According to r²SCAN, B23 Bi8 Ga1 S48 (P1) has an electronic dielectric constant of 5.41.
At the r²SCAN level, CaPO3F (P63mc) shows a calculated band gap of 5.41 eV.